Simulation summary

## monoclinic BaSrC2O6 (Pm)
DFT-PBEsol results
formation energy per atom: -2.35 eV atom⁻¹

## orthorhombic ScAu4In (Cmmm)
optB86b-vdW results
remark: doubtful: it includes the strain energy of another functional's geometry
formation energy per atom: -0.51 eV atom⁻¹

## monoclinic Be2Sn2BiSb3 (C2)
TM results
remark: doubtful: it includes the strain energy of another functional's geometry
formation energy per atom: 0.10 eV atom⁻¹

## trigonal MgZn2S2Te (P3m1)
DFT (r2SCAN) results
formation energy per atom: -1.02 eV atom⁻¹

## hexagonal Ta6CN5 (P-6m2)
SOGGA results
formation energy per atom: -1.20 eV atom⁻¹

## tetragonal LiAgB2Te4 (I-4)
DFT-PBEsol results
formation energy per atom: 0.00 eV atom⁻¹

## monoclinic Mg2Zn2Se3Te (Cm)
optPBE-vdW results
remark: doubtful: it includes the strain energy of another functional's geometry
formation energy per atom: -0.94 eV atom⁻¹

## NaCaLaF6 (P3)
vdW-DF results
formation energy per atom: -4.23 eV atom⁻¹

## orthorhombic CsLiCdTeSe (C222_1)
PET-OMat-S (machine-learned potential) results
formation energy per atom: -0.99 eV atom⁻¹

## rhombohedral CsK2InCl6 (R3)
LAK results
remark: doubtful: it includes the strain energy of another functional's geometry
formation energy per atom: -2.00 eV atom⁻¹

## orthorhombic Nb3W3Mo3MnFe2 (Imm2)
DFT (r2SCAN) results
remark: doubtful
formation energy per atom: 0.08 eV atom⁻¹

## trigonal Sn2As2STe4 (P-3m1)
r²SCAN-L results
remark: doubtful: it includes the strain energy of another functional's geometry
formation energy per atom: -0.12 eV atom⁻¹